compound; symmetry; system; functional; remark; mean electron mass [electron masses]
Ge1 Hg1 Li2 S3 Se1; Cc, #9; -; DFT-PBEsol; -; 0.17
C20H28Br2O4; P2_1/c, #14; at 2 GPa; SCAN+rVV10; doubtful; 8.17